Simulation summary

VSiC$_2$ (space group P6$_3$mc) by PBEsol -> volume 10.9 Å³ per atom
SrBaAs$_4$O$_{12}$ (space group P2/m) by PBE -> formation enthalpy -1.75 eV per atom